DFT results

| Compound | Symmetry | Case | Functional | Remark | Work function Φ [eV] |
|---|---|---|---|---|---|
| BaPdZn2 | R3m | (11-20) surface, 8.8 Å film | DFT (PBEsol) | - | 3.1 |
| orthorhombic Zr₃Ir₂NiZnAl₂ | Amm2, orthorhombic | (010) surface, 12.2 Å film | DFT (r2SCAN) | - | 4.1 |
| LaRuCoB2 | I-4m2 | (100) surface, 7.5 Å film | r2SCAN+rVV10 | - | 4.1 |
| Ir3Ni | P4/mmm | (110) surface, 3.8 Å film | HISS | - | 5.8 |
| tetragonal Ir₂PdGa₃ | P4/mmm, tetragonal | (110) surface, 8.2 Å film | r2SCAN+D3(BJ)+SOC | - | 4.9 |
| orthorhombic RhPt₅ | Cmmm, orthorhombic | (100) surface, 9.7 Å film | DFT (r2SCAN) | - | 5.6 |
| tetragonal VCo₂Ga₃ | P4/mmm, tetragonal | (110) surface, 3.9 Å film | hybrid DFT (HSE06) | - | 4.3 |
| MnFe6Al5 | - | (010) film, about 12 Å thick ({110} on the underlying cubic axes), with Mg for the outermost Al | DFT (r2SCAN) | doubtful | 3.7 |
| Fe4Ge | - | (110) film, about 9 Å thick | HSEsol | doubtful | 3.9 |
| Nb₄CrSi₃ | - | slab model of the (101) surface, about 9 Å thick, with Ta for the outermost Nb | DFT (r2SCAN) | - | 4.2 |
| Sc2PdAg | Fm-3m | (110) surface, 9.4 Å film | r2SCAN+rVV10+SOC | - | 3.6 |
| rhombohedral LaIrAs₂ | R3̄m, rhombohedral | (112̄0) surface, 8.1 Å film | DFT (r2SCAN) | - | 3.8 |
| Fe5NiAl6 | Cmmm | (010) surface, 6.0 Å film | HISS | doubtful | 4.6 |
| ordered Zr₀.₂₅Ti₀.₇₅Se₂ | - | Sn replacing Ti in a sheet, 1 in 9 | DFT (PBEsol) | - | 5.4 |
| hexagonal Ti₃Ru₂Sn₃ | P6̄2m, hexagonal | (101̄0) surface, 12.6 Å film | AM05 | - | 3.7 |
| tetragonal Hf₅In₃ | P4/mmm, tetragonal | (110) surface, 8.7 Å film | DFT (r2SCAN) | - | 4.0 |
| hexagonal CrIr | P6̄m2, hexagonal | (112̄0) surface, 4.0 Å film | r2SCAN+rVV10 | doubtful: the cells may be in different spin or electronic states, so their differences needn't come from the stated change | 4.2 |
| trigonal Mn₂Ga₂Si | P3̄m1, trigonal | (0001) surface, 14.9 Å film | DFT (r2SCAN) | - | 4.4 |
| cubic Ir₂ZnAl | Fm3̄m, cubic | (110) surface, 10.6 Å film | r2SCAN-L | - | 4.9 |
| orthorhombic Ti₂ZnO | Cmcm, orthorhombic | (001) surface, 10.3 Å film | DFT-LDA | - | 3.9 |
| monoclinic Zr₂WTiTe₈ | C2/m, monoclinic | 2D sheet, 2 layers | r2SCAN+rVV10 | - | 4.9 |
| TaNi3 | - | (0001) film, about 13 Å thick, with Cu for the outermost Ni | hybrid DFT (HSE06) | - | 4.6 |
| GdCrO4 | I41/amd | (110) surface, 7.6 Å film | hybrid DFT (HSE06) | - | 5.7 |
| monoclinic Rb₂IrO₂F₄ | C2/m, monoclinic | (110) surface, 5.2 Å film | DFT-LDA | - | 3.9 |
| monoclinic Fe₂Pd₆Ag | C2/m, monoclinic | (001) surface, 7.6 Å film | DFT (r2SCAN) | - | 4.3 |
| cubic WCr₃ | Fm3̄m, cubic | (110) surface, 8.2 Å film | DFT (r2SCAN) | - | 4.8 |
| monoclinic Ta₂WGe₃Si₃ | C2, monoclinic | (001) surface, 6.6 Å film | DFT (PBEsol) | - | 4.2 |
| Ni2SnSb | P-6m2 | (11-20) surface, 7.8 Å film | vdW-DF | - | 4.5 |
| monoclinic BaRuCoO₅ | C2/c, monoclinic | (010) surface, 9.3 Å film | WC | doubtful | 3.9 |
| MgRh3In2 | P-3m1 | (11-20) surface, 8.9 Å film | DFT (r2SCAN) | - | 4.4 |
| tetragonal Ti₄TaRu₃Al₂ | P4mm, tetragonal | (110) surface, 4.3 Å film | DFT (PBEsol) | - | 4.3 |
| Sc6MnAs2 | P-62m | (10-10) surface, 12.5 Å film | DFT-LDA | - | 3.2 |